Simulation summary

With GAM, we obtain for rhombohedral SrVF6 [R-3m, #166] a net magnetic moment μ of 0.12 μB/atom.
With PBEsol+D3(BJ), we obtain for tetragonal Mg4In3Sn [P4/mmm, #123] a volume per atom of 21.4 Å³/atom.
Calculations on tetragonal Cu2MnGeS4 [I-42m, #121] with r2SCAN yield a net magnetic moment μ of 0.62 μB/atom.
Calculations on hexagonal Pt2Zn4GaSi [P-6m2, #187] with PET-OMAD-S (machine-learned potential) yield a bulk elastic modulus of 132 GPa.